{"formula": "tetragonal In2Pd4La (101)", "sg": "I4/mmm, #139", "case": "13.1 Å thick", "xc": "optB88-vdW", "average DOS within approximately ±0.2 eV of the Fermi level [states/eV per atom]": 0.484}
{"formula": "Y3Cu4Si4", "sg": "C2/m", "case": "Co substituting for Cu, 1 in 12", "xc": "HSE06", "average DOS within approximately ±0.4 eV of the Fermi level [states/eV per atom]": 0.178, "spin polarization near E_F [%]": 0.33}
{"formula": "orthorhombic Ba3GeO", "sg": "Pnma, #62", "xc": "HSE06", "remark": "doubtful: it includes the strain energy of another functional's geometry", "formation energy from the elements [eV atom⁻¹]": -1.4}
{"formula": "monoclinic ordered Cd0.8Hg0.2Te (010)", "sg": "Cm, #8", "case": "9.2 Å thick", "xc": "WC", "remark": "doubtful: it includes the strain energy of another functional's geometry", "E_surf [J/m^2]": 0.3}
{"formula": "AlSc2N3", "case": "slab model of the (100) surface, thickness ≈ 11 Å, indexed as {211} in the underlying cubic cell, Y substituted for the outermost Sc", "xc": "LDA", "average DOS within approximately ±0.2 eV of the Fermi level [states/eV per atom]": 0.290}
{"formula": "tetragonal Ag2Pt5Mg", "sg": "I4/mmm, #139", "xc": "WC", "calculated band gap E_g [eV]": 0.0}
{"formula": "AlB2-type yttrium disilicide", "xc": "M06-SX", "average DOS within approximately ±0.4 eV of the Fermi level [states/eV per atom]": 0.431}
{"formula": "monoclinic V2TaN (010)", "sg": "C2/m, #12", "case": "8.7 Å thick", "xc": "GGA-PBEsol", "E_surf [J/m^2]": 2.6}